DFT results

a-InGaZnO4 surface, OH coverage 6.9 nm⁻², reaction O-H* + O-HfCl3* → (O)2HfCl2* + HCl (later ligand exchange; following O-H* + HfCl4 → O-HfCl3* + HCl; the grafted Hf is bonded to one O and one OH of the surface), 1.16 nm² supercell; r2SCAN+rVV10 (remark: not checked against measurements; one patch of a glass that a learned potential made); overall reaction energy, products separated 1.57 eV; reaction energy to the separated products at the best site found 1.52 eV
gaseous Ti(OiPr)3, name: triisopropoxotitanium; ωB97M-V//ωB97X-D3(BJ); Ti(3d) character of the hole left by vertical ionisation 76 %; Ti(4s) character of the hole left by vertical ionisation 17 %; vacated-MO fraction outside the free atoms' occupied AO shells (vertical ionization) 5 %; RMS radius of the orbital vacated by vertical ionization 1.2 Å
the reaction 1/2 [RuF5]2(g) + 5/2 HCOOH(g) → Ru(s) + 5/2 CO2(g) + 5 HF(g); ωB97M(2) with measured sublimation enthalpies (remark: the same calculation in ωB97M-V missed its lab check); ΔH_rxn(298 K) -4.88 eV
diamond cubic Si in Fd-3m, interstitial N next to interstitial O, charge -1, Cs symmetry, local vibrational mode: the 2nd highest of 5; r2SCAN; mode kinetic energy fraction on the defect N 0.77; squared amplitude of the normalized mass-weighted eigenvector on a Si atom 1.64 Å from the defect O 0.12; squared amplitude of the normalized mass-weighted eigenvector on a Si atom 1.74 Å from the defect N 0.07; mode kinetic energy fraction on the defect O 0.03; angle between ⟨110⟩ and the displacement of the defect N atom 8 degrees
free-standing (110) slab of polar orthorhombic (Pca21) ZrO2 with 8 cation layers, polar axis along c, 2 O per surface replaced by 2 F each, per 37 Å² cell; one-shot HSE06 on r2SCAN+rVV10 orbitals and geometries (remark: not checked against measurements); surface formation energy (mean of both faces, relative to the crystal and free HF and H2O at 0 K) -0.6 J/m²; E_form referenced to monoclinic P21/c bulk and free molecular HF and H2O at 0 K -104.2 meV per cation; bulk energy of the parent phase with respect to monoclinic P21/c bulk 62.4 meV per cation; reaction energy relative to the bare film per O replaced by 2 F, consuming HF and releasing H2O (negative if favorable) -2.443 eV; change in ionization potential relative to the bare film (from the bulk VBM, averaged over both surfaces) 3.39 eV
wurtzite GaN in which Zn replaces 8.33% of the cations and O replaces 8.33% of the anions, fully relaxed, single Ga44Zn4N44O4 SQS; PBEsol (remark: not checked against measurements); static k value perpendicular to the c-axis at fixed strain 10.27; c-axis static dielectric constant, strain-clamped 11.38
reaction Mo(N(CH3)2)4(g) + 4 SiH2I2(g) → MoSi2(s) + 2 SiI4(g) + 4 CH3NCH2(g) + 6 H2(g); r2SCAN+rVV10//rev-vdW-DF2 (remark: this method missed its lab check, putting depositions too far uphill); E_elec(products) − E_elec(reactants) 1.99 eV; Δ_rG at 200 °C, p_i = 1 bar for every gas -2.86 eV; Δ_rG at 300 °C, p_i = 1 bar for every gas -3.70 eV; Δ_rG at 400 °C, p_i = 1 bar for every gas -4.56 eV
cubic Dy2O3, W atom occupying a Dy lattice site (W_Dy), Wyckoff 8a site with 6 O neighbours, mean distance 2.28 Å, chemical potentials set to the elemental phases; HSE06 (remark: a hybrid suits this metal reservoir poorly; the guest's 4f shell is frozen; not checked against measurements); defect formation energy at mid-gap 4.25 eV; lowest-formation-energy charge state at midgap 2 e; E_f(q = +3, E_F = E_VBM) -3.93 eV; E_f(q = +2, E_F = E_VBM) -1.22 eV; E_f(q = +1, E_F = E_VBM) 2.31 eV; E_f(q = 0, E_F = E_VBM) 6.45 eV
clean (001) face of TiSi2 in the C54 structure, O atom (bonded to Ru, and to Si and Ti of the surface; one of 2 alike) of intact adsorbed RuO4, at a coverage of 0.64/nm²; r2SCAN+rVV10 (remark: the thin slab distorts; the surface is metastable, as it has a lower form; partly dissociated, with a bond stretched by over 18%; at best metastable, as a reacted form is lower; a bond of the surface opens); O–Ru bond length 2.11 Å; length of the O-Si bond to the substrate 1.66 Å; length of the O-Ti bond to the substrate 2.16 Å; vertical position with respect to the top non-H surface atom prior to adsorption 1.6 Å
amorphous In-Zn oxide (In:Zn = 1:5), O atom (bonded to 4 Zn; 3.29 Å from the defect) at interstitial H (charge -1; as a hydroxyl; nearest metals In at 2.3 Å, Zn at 2.4 Å, Zn at 2.5 Å, Zn at 2.5 Å and Zn at 2.6 Å); HSE06 on r2SCAN geometries (remark: such values missed their lab check; a learned potential made the glass; metals trap two of the electrons, and in HSE06 such forms are almost never as stable as charge +1; the sign means little, as η is near 1); ¹⁷O NMR quadrupolar coupling parameter C_Q -1.08 MHz
amorphous InGaZnO_x (In/Ga/Zn molar ratio 1/2/1), In atom (with a share of the trapped electrons; neighbours O at 2.14, 2.15, 2.21 and 2.41 Å; nearest metal Ga at 2.67 Å; 1.85 Å from the defect) at an O vacancy holding one H (charge -1; as H on metal; the missing O was bonded to 2 In and 1 Ga; nearest metals Ga at 1.6 Å, In at 1.9 Å, In at 2.3 Å, In at 3.2 Å and Zn at 3.3 Å); LAK on r2SCAN geometries (remark: such values missed their lab check, which had only other elements; a learned potential made the glass; metals trap two of the electrons, and in HSE06 such forms are almost never as stable as charge +1); ¹¹⁵In NQCC (C_Q) -304 MHz; asymmetry parameter η of the electric field gradient tensor 0.22
amorphous Al2O3 with 7.2×10¹⁴ OH/cm², bis(cyclopentadienyl)dihydridomolybdenum adsorbed on a full inhibitor layer of acetylacetone (enol) (bound by Hacac + OH* → C5H7O2* + H2O; 3.6 per nm²), less one molecule per cell,, surface cell area 1.11 nm²; transition-state theory on r2SCAN+rVV10 (remark: not checked against measurements; one patch of a glass that a learned potential made; the slab has a lower form; with estimated vibrations); Arrhenius activation energy of molecular desorption at 250 °C 0.55 eV; log10 of the desorption prefactor of the molecularly adsorbed species in s⁻¹ at 250 °C 17.0; log10 of the first-order rate constant for molecular desorption in s⁻¹ at 150 °C 10.5; log10 of the first-order rate constant for molecular desorption in s⁻¹ at 250 °C 11.8; log10 of the first-order rate constant for molecular desorption in s⁻¹ at 350 °C 12.6